DFT results

| Crystal | System | Functional | Remark | Result |
|---|---|---|---|---|
| the reaction Ru(cymene)(tmm)* → Ru(tmm)* + cymene* on Ru(0001) precovered with 5.0 H per nm² | 1.59 nm² cell, cymene: p-cymene, tmm: trimethylenemethane | harmonic transition-state theory on r2SCAN+rVV10//rev-vdW-DF2 | the same calculation in rev-vdW-DF2 missed its lab check on clean surfaces' barriers; the search may have missed a lower arrangement of the layer; any barrier to entering the layer is left out; the saddle is mainly another motion than the bond's breaking; may be too fast, as any rise to the separated fragments isn't counted | log10 of the probability of reaction per impinging gas molecule at 300 °C, provided the layer does not block it 0.0 |
| CH3CH2I(ads) → C2H5(ads) + I(ads) on Me-amd-precovered (2.5 nm⁻²) Rh(111) | 1.57 nm² cell, Me-amd: N,N'-dimethylacetamidinate | harmonic transition-state theory on rev-vdW-DF2 | this method missed its lab check on clean surfaces' barriers; any barrier to entering the layer is left out | log10 of the probability of reaction per impinging gas molecule at 300 °C, provided the layer does not block it 0.0 |
| decomposition of adsorbed Al(CH3)3 to adsorbed Al(CH3)2 and adsorbed CH3 on Mo(321) with 5.4 preadsorbed Al atoms per nm² | periodic surface cell of 1.11 square nanometres | harmonic transition-state theory on r2SCAN+rVV10//rev-vdW-DF2 | the same calculation in rev-vdW-DF2 missed its lab check on clean surfaces' barriers; the barrier may be too low, as DFT didn't follow the whole path; may be too fast, as any rise to the separated fragments isn't counted | log10 of the reaction probability per gas-surface collision at 300 °C 0.0 |
| surface reaction Ir(hfac)(CO)2* -> Ir(hfac)(CO)* + CO* over the (111) facet of Ir precovered with 7.4 Si per nm² | 1.61 nm² cell, hfac: hexafluoroacetylacetonate | harmonic transition-state theory on RPBE//rev-vdW-DF2 | the barrier may be too high, as the path starts above the reactants' lowest state; may be too fast, as any rise to the separated fragments isn't counted | log10 of the reaction probability per gas-surface collision at 300 °C -7.8 |